With r2SCAN+rVV10, we obtain for the band of the bend of CH bonded to two C and Hf (mixed with the C-C stretch of CH bonded to two C and Hf; the 4th highest in wavenumber of 6 such; 2 modes per cell) at the reacting site after the step O-H* + O-Hf(C5H5)(NMe2)2* → (O)2Hf(C5H5)(NMe2)* + HNMe2 (earlier: HfCp(NMe2)3 binds at O-H and loses NMe2 as HNMe2) on amorphous SiO2 with 4.1 OH/nm² (1.5 nm² surface cell) (remark: one small patch, and a learned potential made the glass; the product may have lower forms) a fraction of the band's vibrational character from the assigned motion of 54 %.
With r2SCAN+rVV10, we obtain for the band of the torsion of SiH bonded to Si (mixed with the wag of H bonded to two Si; one mode per cell) at the reacting site after the step Si2H5* → SiH* + SiH4(g) (at two bonded surface atoms (Si-Si2H5 and Si-H)) on otherwise H-covered Si(110) (1.3 nm² cell) (remark: the product may have lower forms; less sure, as it couples to atoms that were held) a fraction of the band's vibrational character from the assigned motion of 75 %.